When the band of the C-H stretch of CH2 bonded to C and N (the lower in wavenumber of 2 such; 2 modes per cell) at the reacting site after the step Si-H* + Hf(NEtMe)4 → Si-Hf(NEtMe)3* + HNEtMe on (2×1)-reconstructed Si(100) surface with each dimer atom capped by a single H (1.2 nm² cell) is calculated with r2SCAN+rVV10 (remark: the product may have lower forms), the harmonic wavenumber of the band's lowest mode is 2940 cm-1, the harmonic wavenumber of the band's highest mode is 2949 cm-1, the harmonic wavenumber (as seen by a field normal to the surface) is 2949 cm-1 and the harmonic wavenumber (as seen by a field parallel to the surface) is 2941 cm-1.